[HSE06] rhombohedral Au3 S1 Se3 V1 in R3m, on the lattice of Ag3VSSe3: mean nearest-neighbour distance = 2.389 Å, mean distance between the gold site and the 4 closest atoms = 2.591 Å
[r²SCAN] rhombohedral Mg1 Te1 in R3m, +1% biaxial strain in the (0001) plane, other dimensions held: mean nearest-neighbour distance = 2.817 Å, shortest Te–neighbor distance in the first coordination shell = 2.816 Å, largest Te–ligand distance in the first coordination shell = 2.822 Å
[r²SCAN] rhombohedral As1 Cd1 Ga1 S1 in R3m, +2% biaxial strain in the (0001) plane, other dimensions held: mean nearest-neighbour distance = 2.445 Å, shortest As–neighbor distance in the first coordination shell = 2.502 Å, largest As–ligand distance in the first coordination shell = 2.635 Å
[r²SCAN] LaLiZn2Al in Imm2, on the lattice of LaPdZn2Al: mean nearest-neighbour distance = 2.695 Å, mean distance between the lithium site and the 5 closest atoms = 2.585 Å
[r²SCAN] Al5As2Sb3 in I-4m2, on the lattice of Ga5As2Sb3: mean nearest-neighbour distance = 2.564 Å, mean distance between the aluminum site and the 4 closest atoms = 2.578 Å
[r²SCAN] Cu2GeS3 in Imm2, on the lattice of Cu2GeSe3: mean nearest-neighbour distance = 2.350 Å, mean distance between the sulfur site and the 4 closest atoms = 2.414 Å
[r²SCAN] V6Sn2O in P-3m1, on the lattice of Ti6Sn2O: mean nearest-neighbour distance = 2.265 Å, average first-shell bond length around the V site = 2.069 Å
[r²SCAN] CdSiN2 in R-3m, on the lattice of CdCN2: mean nearest-neighbour distance = 1.724 Å, mean distance between the silicon site and the 2 closest atoms = 1.557 Å